crystal & symmetry & case & method & result \\
\hline
Hf2Zr2NbS10 & P3m1 & at 1.5 GPa & r2SCAN+D3(BJ) & density of states within about 0.4 eV of the Fermi level 0.194 states/eV per atom \\
TiCoNiAl & P4$_{2}$22, tetragonal & - & PBEsol & density of states within about 0.4 eV of the Fermi level 0.833 states/eV per atom; highest zone-centre vibration of the computed cell 365.3 cm⁻¹; energy relative to the F-43m order 79.28 meV/atom \\
Zr$_{3}$Bi$_{2}$Sb & Cmcm, orthorhombic & - & HSE06 & density of states within about 0.4 eV of the Fermi level 0.467 states/eV per atom \\
Hf2ZrPd4Ge2Si2 & Immm & on the lattice of Hf2ZrNi4Ge2Si2 & r²SCAN & density of states within about 0.4 eV of the Fermi level 0.235 states/eV per atom; shear modulus (Hill average) 128.8 GPa; Young's modulus (Hill average) 338.4 GPa; Poisson's ratio (Hill average) 0.313; longitudinal speed of sound in a polycrystal 6.466 km/s; transverse speed of sound in a polycrystal 3.370 km/s \\
Co3Ni3Cu2 & Pmn21 & - & PBEsol & density of states within about 0.4 eV of the Fermi level 1.148 states/eV per atom; spin polarisation near the Fermi level -65.36 %; largest spin moment on one atom 1.647 μB \\
Mo$_{4}$CoNi$_{3}$Si$_{4}$ & Pm, monoclinic & on the lattice of Ti4CoNi3Si4 & optB88-vdW & density of states within about 0.4 eV of the Fermi level 0.788 states/eV per atom \\
Mg3MoN3 & Cmcm & - & rSCAN & density of states within about 0.4 eV of the Fermi level 0.089 states/eV per atom \\
V$_{2}$GaS$_{4}$ & I4$_{1}$/amd, tetragonal & +1% uniaxial strain along [110] & r²SCAN & density of states within about 0.4 eV of the Fermi level 0.436 states/eV per atom; largest spin moment on one atom 2.063 μB; energy relative to the unstrained cell 0.602 meV/atom; uniaxial stress, positive in tension 0.960 GPa \\
Mo$_{2}$As$_{2}$P & Imm2, orthorhombic & Imm2 order with 30% unlike pairs & HSE06 & density of states within about 0.4 eV of the Fermi level 0.197 states/eV per atom \\
Ta$_{5}$V$_{3}$N$_{6}$ & C2/m, monoclinic & - & AM05 & density of states within about 0.4 eV of the Fermi level 0.456 states/eV per atom \\
FeNiSe$_{4}$ & P2$_{1}$/c, monoclinic & - & TASK & density of states within about 0.4 eV of the Fermi level 0.585 states/eV per atom; spin polarisation near the Fermi level -2.49 %; largest spin moment on one atom 2.032 μB \\
PdCo$_{2}$PtGe$_{2}$ & Amm2, orthorhombic & - & optB86b-vdW & density of states within about 0.4 eV of the Fermi level 0.755 states/eV per atom; largest spin moment on one atom 1.162 μB \\